We ran DFT-LDA on wurtzite AlN with Zn on 16.7% of the cation sites and Ti on 16.7% of the cation sites ((0001) film at 0% biaxial strain, one quasi-random Al32Zn8Ti8N48 cell, uniform polarization reversal through the layered hexagonal structure) (remark: not checked against measurements) and found that its ΔE$_{sw}$ (switching barrier) is 296.7 meV per formula unit, its ΔE between final and initial polarization states, E$_{final}$ − E$_{initial}$, with dopants kept on their original sites is -2.5 meV per formula unit and its P$_{s}$ along c (ΔP/2) is 129.8 μC/cm². When Mg-substituted polar orthorhombic ZrO$_{2}$ with Mg on 6.25% of cation sites and 3.12% of the O sites vacant to compensate it ((111) thin film, in-plane biaxial strain 0%, one Zr$_{30}$Mg$_{2}$O$_{62}$ quasirandom supercell, homogeneous ferroelectric switching along the Pbcm path in which O²⁻ penetrates the cation planes) is calculated with r²SCAN+rVV10 (remark: not checked against measurements), the ΔE$_{sw}$ (switching barrier) is 152.2 meV per formula unit, the ΔE between final and initial polarization states, E$_{final}$ − E$_{initial}$, with dopants kept on their original sites is 21.2 meV per formula unit, the P$_{s}$ along c (ΔP/2) is 72.3 μC/cm² and the out-of-plane spontaneous polarisation is 41.8 μC/cm². We ran HSE06 on r²SCAN+rVV10 geometries on Sc-substituted polar orthorhombic ZrO$_{2}$ with Sc on 12.5% of cation sites and 3.12% of the O sites vacant to compensate it ((001) thin film, 0% epitaxial strain, one Zr$_{28}$Sc$_{4}$O$_{62}$ SQS supercell, lowest unconstrained path found for ferroelectric switching of 32 f.u.) (remark: not checked against measurements) and found that its ΔE$_{sw}$ (switching barrier) is 12.6 meV per formula unit. We ran r²SCAN+rVV10 on polar orthorhombic (Pca21) HfO2 with Gd on 6.25% of the cation sites and compensating vacancies on 1.56% of the O sites ((001) film at -2% biaxial strain, one quasi-random Hf30Gd2O63 cell, uniform polarization reversal with the polar and spacer layers swapping roles) (remark: not checked against measurements) and found that its ΔE$_{sw}$ (switching barrier) is 72.1 meV per formula unit, its ΔE between final and initial polarization states, E$_{final}$ − E$_{initial}$, with dopants kept on their original sites is 25.4 meV per formula unit and its P$_{s}$ along c (ΔP/2) is 55.3 μC/cm². When Mg-substituted polar orthorhombic HfO$_{2}$ with Mg on 6.25% of cation sites and 3.12% of the O sites vacant to compensate it ((111) thin film, -2% epitaxial strain, one Hf$_{30}$Mg$_{2}$O$_{62}$ SQS supercell, lowest unconstrained path found for ferroelectric switching of 32 f.u.) is calculated with r²SCAN+rVV10 (remark: not checked against measurements), the ΔE$_{sw}$ (switching barrier) is 20.4 meV per formula unit. When La-substituted polar orthorhombic HfO$_{2}$ with La on 6.25% of cation sites and 1.56% of the O sites vacant to compensate it ((111) thin film, in-plane biaxial strain +3%, one Hf$_{30}$La$_{2}$O$_{63}$ quasirandom supercell, homogeneous ferroelectric switching along the Pbcm path in which O²⁻ penetrates the cation planes) is calculated with GGA-PBEsol (remark: not checked against measurements), the ΔE$_{sw}$ (switching barrier) is 166.1 meV per formula unit, the ΔE between final and initial polarization states, E$_{final}$ − E$_{initial}$, with dopants kept on their original sites is -1.8 meV per formula unit and the P$_{s}$ along c (ΔP/2) is 74.2 μC/cm². When polar orthorhombic (Pca21) ZrO2 with Ga on 6.25% of the cation sites and compensating vacancies on 1.56% of the O sites ((111) film at +1% biaxial strain, one quasi-random Zr30Ga2O63 cell, uniform polarization reversal with the polar and spacer layers swapping roles) is calculated with r²SCAN+rVV10 (remark: not checked against measurements), the ΔE$_{sw}$ (switching barrier) is 29.1 meV per formula unit, the ΔE between final and initial polarization states, E$_{final}$ − E$_{initial}$, with dopants kept on their original sites is 24.1 meV per formula unit, the P$_{s}$ along c (ΔP/2) is 40.8 μC/cm² and the out-of-plane spontaneous polarisation is 23.5 μC/cm². We ran HSE06 on r²SCAN+rVV10 geometries on w-Al$_{0.67}$Sc$_{0.33}$N with 2.08% As on the anion sublattice (stress-free, single Al$_{32}$Sc$_{16}$N$_{47}$As special quasirandom structure, collective polarization reversal through the hexagonal-BN-like intermediate) (remark: not checked against measurements) and found that its ΔE$_{sw}$ (switching barrier) is 126.5 meV per formula unit. We ran HSE06 on r²SCAN+rVV10 geometries on ZrO$_{2}$:(Sc,H) in the polar Pca2₁ phase, 6.25% cation-site Sc and 3.12% anion-site H (zero external stress, one special quasi-random Zr$_{30}$Sc$_{2}$O$_{62}$H$_{2}$ cell, domain-wall-free switching with interchange of the spacer and polar layers) (remark: not checked against measurements; the band's highest image may be no saddle; may be too low, as this method's own top may lie elsewhere; another path to the same state is lower) and found that its ΔE$_{sw}$ (switching barrier) is 58.4 meV per formula unit. When Y-substituted polar orthorhombic HfO$_{2}$ with Y on 12.5% of cation sites and 3.12% of the O sites vacant to compensate it (Hf$_{28}$Y$_{4}$O$_{62}$ SQS (one configuration), (001) film strained biaxially by +2%, collective polarization reversal with role reversal of polar and spacer layers) is calculated with GGA-PBEsol (remark: not checked against measurements), the ΔE$_{sw}$ (switching barrier) is 41.3 meV per formula unit, the ΔE between final and initial polarization states, E$_{final}$ − E$_{initial}$, with dopants kept on their original sites is 29.1 meV per formula unit and the P$_{s}$ along c (ΔP/2) is 38.8 μC/cm². When wurtzite AlN with Sr on 4.17% of the cation sites and Si on 4.17% of the cation sites (stress-free, one quasi-random Al44Sr2Si2N48 cell, lowest unconstrained path found for polarization reversal in 48 formula units) is calculated with r²SCAN (remark: not checked against measurements), the ΔE$_{sw}$ (switching barrier) is 86.0 meV per formula unit. When Er-substituted polar orthorhombic Hf$_{0.5}$Zr$_{0.5}$O$_{2}$ with Er on 6.25% of cation sites and 1.56% of the O sites vacant to compensate it ((111) thin film, 0% epitaxial strain, one Hf$_{15}$Zr$_{15}$Er$_{2}$O$_{63}$ SQS supercell, lowest unconstrained path found for ferroelectric switching of 32 f.u.) is calculated with DFT-LDA (remark: not checked against measurements), the ΔE$_{sw}$ (switching barrier) is 36.2 meV per formula unit. When wurtzite-type AlN with calcium substituted on 8.33% and zirconium on 8.33% of the cation sites ((0001) thin film, +3% epitaxial strain, one Al$_{40}$Ca$_{4}$Zr$_{4}$N$_{48}$ SQS supercell, lowest unconstrained path found for ferroelectric switching of 48 f.u.) is calculated with r²SCAN (remark: not checked against measurements), the ΔE$_{sw}$ (switching barrier) is 57.3 meV per formula unit. We ran r²SCAN+rVV10 on wurtzite ZnO with Na on 4.17% of the cation sites and Al on 4.17% of the cation sites (stress-free, one quasi-random Zn44Na2Al2O48 cell, uniform polarization reversal through the layered hexagonal structure) (remark: not checked against measurements) and found that its ΔE$_{sw}$ (switching barrier) is 95.5 meV per formula unit, its ΔE between final and initial polarization states, E$_{final}$ − E$_{initial}$, with dopants kept on their original sites is 1.4 meV per formula unit and its P$_{s}$ along c (ΔP/2) is 85.1 μC/cm². When wurtzite-type AlN with magnesium substituted on 16.7% and zirconium on 16.7% of the cation sites ((0001) thin film, 0% epitaxial strain, one Al$_{32}$Mg$_{8}$Zr$_{8}$N$_{48}$ SQS supercell, lowest unconstrained path found for ferroelectric switching of 48 f.u.) is calculated with r²SCAN+rVV10 (remark: not checked against measurements), the ΔE$_{sw}$ (switching barrier) is 61.0 meV per formula unit. When wurtzite AlN with O on 6.25% of the anion sites and compensating vacancies on 2.08% of the cation sites ((0001) film at 0% biaxial strain, Al47N45O3 cell, lowest unconstrained path found for polarization reversal in 48 formula units) is calculated with HSE06 on r²SCAN+rVV10 geometries (remark: not checked against measurements), the ΔE$_{sw}$ (switching barrier) is 81.0 meV per formula unit.